| Compound | Symmetry | Functional | Result |
|---|---|---|---|
| NbMnFeGe | F-43m, No. 216 | DFT (r2SCAN) | mean Bader charge on niobium atoms 0.73 e; mean Bader charge on manganese atoms 0.03 e; mean Bader charge on iron atoms -0.15 e; mean Bader charge on germanium atoms -0.61 e |
| Rb2Co2NpS4 | C2/m, No. 12 | DFT (r2SCAN) | mean Bader charge on rubidium atoms 0.81 e; mean Bader charge on cobalt atoms 0.67 e; mean Bader charge on neptunium atoms 1.86 e; mean Bader charge on sulfur atoms -1.20 e |
| Mn2GeCl6 | C2/m | r²SCAN+U+rVV10 | mean Bader charge on manganese atoms 1.45 e; mean Bader charge on germanium atoms 1.21 e; mean Bader charge on chlorine atoms -0.69 e |
| monoclinic GeP | - | r²SCAN+rVV10 | mean Bader charge on germanium atoms 0.50 e; mean Bader charge on phosphorus atoms -0.50 e |